Crystal & Space group & Functional & Enthalpy of formation [eV/atom] \\
\hline
K2CrCl5·H2O & Pnma, orthorhombic & r²SCAN+U & -1.68 \\